Simulation summary

ordered Mg0.2Cd0.8O (I4/mmm) by LDA -> density of states within about 0.2 eV of the Fermi energy 0.167 states/eV per atom
Nb2CSb (R-3m), (11-20) surface, 9.8 Å film by HSE12s -> density of states within about 0.2 eV of the Fermi energy 0.498 states/eV per atom
Sc2Au3Ag (P4mm), (110) surface plane, film thickness 5.0 Å by r²SCAN+SOC -> density of states within about 0.2 eV of the Fermi energy 0.773 states/eV per atom
Co6BSn2 (Fm-3m), (111) surface plane, film thickness 17.2 Å by HSE -> density of states within about 0.2 eV of the Fermi energy 0.172 states/eV per atom, spin polarisation of the electronic states near the Fermi level 12.01 %, highest spin moment of any atom 1.922 μB
Ca3PdZn8 (C2/m), (100) surface plane, film thickness 4.4 Å by HSE -> density of states within about 0.2 eV of the Fermi energy 0.465 states/eV per atom
TaNb6Mo2 (C2/m), (001) surface plane, film thickness 9.2 Å by GGA-PBEsol -> density of states within about 0.2 eV of the Fermi energy 1.069 states/eV per atom
SrNi4Ga2 (I4/mcm), (101) surface, 5.2 Å film by r²SCAN+rVV10 -> density of states within about 0.2 eV of the Fermi energy 0.786 states/eV per atom
V4W5 (C2/m), (010) surface plane, film thickness 6.5 Å by GGA-PBEsol -> density of states within about 0.2 eV of the Fermi energy 1.138 states/eV per atom
Mg8Ag6Sn, thin film exposing the (10-11) face, thickness: approx. 13 Å, indexing: ordered cell, substitution: Pd for outermost Ag by HSE12s -> density of states within about 0.2 eV of the Fermi energy 0.354 states/eV per atom
Pt2Pd7 (P-31m), (11-20) surface, 7.1 Å film by HSE -> density of states within about 0.2 eV of the Fermi energy 1.040 states/eV per atom
Nb3Ru (Cmcm), (110) surface plane, film thickness 10.4 Å by GGA-PBEsol -> density of states within about 0.2 eV of the Fermi energy 0.906 states/eV per atom
Pt2Pd2Sn (C2/m), (110) surface plane, film thickness 10.2 Å by r²SCAN -> density of states within about 0.2 eV of the Fermi energy 0.706 states/eV per atom
ThZn4 (I4/mmm) by r²SCAN+SOC -> density of states within about 0.2 eV of the Fermi energy 0.449 states/eV per atom
Nb5S4 (I4/m), (101) surface plane, film thickness 9.3 Å by AM05 -> density of states within about 0.2 eV of the Fermi energy 0.663 states/eV per atom
Nb4CrN5 (I4/m), (100) surface plane, film thickness 10.3 Å by r²SCAN+rVV10 (remark: doubtful) -> density of states within about 0.2 eV of the Fermi energy 0.328 states/eV per atom
YSc2CuAl3Ge2 (Amm2), (110) surface plane, film thickness 7.6 Å by v2-sregTM -> density of states within about 0.2 eV of the Fermi energy 0.558 states/eV per atom
IrRhAl2 (Fm-3m), (110) surface plane, film thickness 6.3 Å by BEEF-vdW (remark: doubtful) -> density of states within about 0.2 eV of the Fermi energy 0.468 states/eV per atom
PtSeTe (P3m1), (11-20) surface plane, film thickness 5.9 Å by r²SCAN+SOC -> density of states within about 0.2 eV of the Fermi energy 0.379 states/eV per atom
Pt8Sn (I4/mmm) by optB88-vdW -> density of states within about 0.2 eV of the Fermi energy 0.999 states/eV per atom
ScTiPd2 (P4/mmm), (110) surface plane, film thickness 8.9 Å by r²SCAN -> density of states within about 0.2 eV of the Fermi energy 0.873 states/eV per atom
Bi3S4 (R-3m), sheet, 2 layers by r²SCAN -> density of states within about 0.2 eV of the Fermi energy 0.318 states/eV per atom
Ir2Si (Pnma), (010) surface, 6.0 Å film by TM -> density of states within about 0.2 eV of the Fermi energy 0.829 states/eV per atom
ordered Mg0.25Zn0.75Rh (R-3m), (11-20) surface plane, film thickness 8.5 Å by HSE (remark: doubtful) -> density of states within about 0.2 eV of the Fermi energy 0.456 states/eV per atom
V5Cr4Ni (P4/mmm), (110) surface plane, film thickness 8.2 Å by HSE -> density of states within about 0.2 eV of the Fermi energy 0.649 states/eV per atom
Cs2TcBr4I2 (I4/mmm) by rev-vdW-DF2 -> density of states within about 0.2 eV of the Fermi energy 1.431 states/eV per atom
Hf4NbC2N3 (Cm), (010) surface plane, film thickness 4.5 Å by HSE12s -> density of states within about 0.2 eV of the Fermi energy 0.290 states/eV per atom
MgY2Sc (P4/mmm) by r²SCAN -> density of states within about 0.2 eV of the Fermi energy 1.492 states/eV per atom, mean carrier speed at the Fermi energy 1.640 10⁵ m/s
Pt5Pd3 (P4/mmm), (110) surface, 3.9 Å film by optB88-vdW (remark: doubtful) -> density of states within about 0.2 eV of the Fermi energy 1.846 states/eV per atom
Ti2MoCu (P4/mmm), (110) surface plane, film thickness 4.5 Å by GGA-PBEsol -> density of states within about 0.2 eV of the Fermi energy 0.931 states/eV per atom
ordered Hf0.5Ti1.5BiP (P3m1), (11-20) surface plane, film thickness 5.5 Å by r²SCAN+D3(BJ)+SOC (remark: doubtful) -> density of states within about 0.2 eV of the Fermi energy 0.355 states/eV per atom
Ca2Cu3Ga (P6_3/mmc), (10-10) surface plane, film thickness 13.8 Å by GGA-PBEsol -> density of states within about 0.2 eV of the Fermi energy 0.472 states/eV per atom
HfNb2Si2 (P4/mbm), (100) surface, 13.6 Å film by r²SCAN -> density of states within about 0.2 eV of the Fermi energy 0.571 states/eV per atom